According to hybrid DFT (HSE06), YNi4In [F-43m] has a mean density of states in a window of roughly ±0.4 eV centred on EF of 0.497 states/eV per atom.